Crystal	Symmetry	Case	Method	Remark	Result
NbNiB2	Pnma	crystal structure from r2SCAN, cell edges b, a, c in order of increasing length	PBEsol	-	specific Sharvin conductance, (111) plane 0.355 ×10¹⁵ S/m²
Al3Ti	I4/mmm	free-standing 0.79 nm diameter [100] nanowire, D022 structure, 12 atoms per repeat, as Al9Ti3	RPBE on rescaled r2SCAN geometries	this method missed its lab check on elements' work functions	work function 3.74 eV
model SiOCH: methylated a-SiO2, 2.8 Si-CH3 nm⁻², 1.4 OH nm⁻²	-	reaction OH* + BuPO3H2 → O2P(OH)Bu* + H2O (BuPO3H2 = butylphosphonic acid), 1.45 nm² supercell	ωB97M-V//r2SCAN+rVV10	not checked against measurements; one patch of a glass that a learned potential made; the slab may have a lower form	reaction energy before product desorption, relative to the separated reactants -0.88 eV; ΔE_r for non-interacting reactants going to non-interacting products -0.37 eV; overall energy change from isolated reactants to isolated products (with annealing of the surface) -0.53 eV; E_des of the gaseous product 0.50 eV
amorphous In-Zn-O with In:Zn = 1:3	-	O atom (of a hydroxyl; neighbours Zn at 1.97 Å (which has 4 O), Zn at 2.07 Å (4 O), Zn at 2.15 Å (4 O); H at 1.006 Å; 1.01 Å from the defect) at interstitial H (charge +1; as a hydroxyl; nearest metals Zn at 2.4 Å, Zn at 2.5 Å, Zn at 2.6 Å, In at 2.7 Å and Zn at 2.8 Å)	r2SCAN with a full core hole	such values missed their lab check; a learned potential made the glass; includes a lasting rearrangement of the glass	chemical shift of the O K absorption edge onset vs. the same atom with the defect absent 1.74 eV; defect-induced shift of the same atom's O K-edge absorption centroid 0.81 eV
clean Ru(0001)	-	reaction TiCl4 → TiCl3* + Cl* at a full inhibitor layer of butanethiol (bound by BuSH → C4H9S* + ½ H2; 5.7 per nm²), less one molecule per cell,, 1.57 nm² supercell	rev-vdW-DF2//r2SCAN+rVV10	not checked against measurements; the inhibitors move aside, over an unknown barrier; the top may be a constrained point on the way into the layer	saddle-point energy relative to the isolated reactants 0.14 eV; change in transition-state energy due to the inhibitor (inhibited − uninhibited, most favorable site on each) 2.91 eV
aqueous half-reaction [Mn(HO2)2(H2O2)(OH)(H2O)2] + e⁻ ⇌ [Mn(HO2)3(H2O)3]⁻	-	ligand, in any protonation state: peroxide	PBE0-D3(BJ)/SMD//B3LYP-D4 with no outer waters and a literature proton hydration energy	the same calculation in ωB97M-V/SMD missed its lab check; the method's mean absolute error on like measurements is 0.38 V	standard reduction potential E° versus the standard hydrogen electrode -0.30 V
an isolated pair of neutral K and Kr atoms	-	lowest electronic state found, relative to the separate atoms	scalar-relativistic LDA	not checked against measurements	interaction potential at an internuclear distance of 2 Å 4.832 eV; interaction potential at an internuclear distance of 2.2 Å 2.347 eV; interaction potential at an internuclear distance of 2.4 Å 1.093 eV; interaction potential at an internuclear distance of 2.6 Å 0.481 eV; interaction potential at an internuclear distance of 2.8 Å 0.192 eV; interaction potential at an internuclear distance of 3 Å 0.059 eV
amorphous Si2N2O surface terminated with 1.7 NH2, 3.4 OH and 3.4 NH groups per nm²	-	reaction O-H* + MoOCl4 → O-MoOCl3* + HCl, 1.18 nm² supercell, gas pressure 10 Pa	transition-state theory on optB88-vdW//r2SCAN+rVV10	r2SCAN+rVV10 missed its lab check on sticking probabilities; its edge-sharing tetrahedra may be unusually reactive; one patch of a glass that a learned potential made; the adsorbed by-product has given its proton to another atom; the slab has a lower form	lg(k_rev/s⁻¹), T = 250 °C 9.3